{"formula": "InGaZnO4", "sg": "P2/m", "case": "W_In-Zn_Ga, Ga and Zn ordered in rows, charge +2, on the In site with 6 O at 2.15 to 2.21 Å, atom: O with 1 W at 1.84 Å, 1 Zn at 2.16 Å and 1 In at 2.30 Å, 1.8 Å from the defect", "xc": "r2SCAN ΔSCF", "remark": "such values missed their lab check", "O 1s binding energy shift with respect to the corresponding site in the pristine bulk [eV]": 1.23, "O 1s XPS chemical shift vs. the mean of all oxygen sites in the defect-free crystal [eV]": 1.12, "initial-state component of the oxygen 1s XPS chemical shift, referenced to the same crystallographic site in the defect-free host [eV]": 1.50, "final-state contribution to the O 1s core-level shift relative to the same site in the perfect crystal [eV]": -0.27}